Computed values

optB88-vdW run on Hf-Pt-Fe-Al compound Hf₃Pt₂FeAl₃ in P6̄2m finished: volume per atom = 16.9 Å³/atom
r²SCAN run on Fe3GaN in Cmcm finished: length of lattice vector a = 2.814 Å, unit cell dimension b = 10.04 Å, lattice parameter c = 7.684 Å, mass per unit volume = 7.688 g/cm³, mean nearest-neighbor separation = 2.043 Å, d_min(Ga–first shell) = 2.466 Å